Calculated properties

At the DFT-r2SCAN level, cubic Al2RuCo in Fm-3m shows an atomic volume of 12.3 Å³/atom.
At the DFT-PBEsol level, tetragonal ZnRuLu2 in P4/mmm shows an ω_log of 11.4 meV, a λL (clean limit) of 42 nm, a coherence length ξ of the defect-free superconductor of 4884 nm and a λ⟨ω²⟩ of 66 meV².
At the Boltzmann equation in PET-MAD, on a structure that the potential relaxed and DFT didn't level, rhombohedral Pt3Cd2O8 in R-3m (temperature: 300) shows a coherence (tunnelling) conductivity normalised to total κL at 300 K (BTE, MLIP force constants) of 2 %, a four-phonon scattering rate normalized to the total rate for heat-carrying phonons at 300 K (BTE with MLP force constants) of 6 % and a cutoff MFP giving half of the total lattice thermal conductivity at 300 K by the BTE with a machine-learned force field of 69.1 nm.
According to r2SCAN+rVV10, ThIr3B2 in P6/mmm has a computed Eg of 0.00 eV. In the lab, ThIr3B2 (P6/mmm) shows a band gap of 0 eV (hP6 (CaCu5 type), a metal, no gap).
According to r2SCAN, static, by perturbation theory, rhombohedral Tl2WO6Te in R3m has a powder-averaged static SHG coefficient of 7.56 pm/V and a maximum static SHG coefficient for parallel polarizations of 9.84 pm/V.
At the r2SCAN+D4 level, orthorhombic W2O5Cl2 in Cmm2 shows an atomic volume of 18.6 Å³/atom.
According to r2SCAN+rVV10, trigonal GaSi2N2 in P-3m1 has a net magnetic moment μ of 0.00 μB per atom.
According to r2SCAN+rVV10, from the Fermi surface, hexagonal BaSi3 in P63/mmc has a mean plasma frequency of 5.89 eV.